Calculated properties

Calculations on orthorhombic Mg3V2O8 (magnesium orthovanadate) (space group Cmce) with a photodiode's simulation (drift-diffusion, with HSE06's gap and AMSET on r2SCAN's bands) yield a product of 3 dB bandwidth and QE of 0.00 GHz and a quantum efficiency at a wavelength of 248 nm of 0.00 %.
With a photodiode's simulation (drift-diffusion, with HSE06's gap and AMSET on r2SCAN's bands), we obtain for Zn3BeS4 (space group R3m) a product of 3 dB bandwidth and QE of 0.00 GHz and a quantum efficiency at a wavelength of 355 nm of 0.00 %.